Computed values

Compound  Space group  Method  Computed band gap Eg [eV]
CaSb2S4  No. 5  hybrid DFT (HSE06)  2.1